Simulation summary

formula, system, functional, ground-state spin multiplicity
gaseous CoCl2, -, ωB97M-V//PBE0-D3(BJ), 4
gaseous NbOF, name: fluorooxoniobium, ωB97M-V//ωB97X-D3(BJ), 3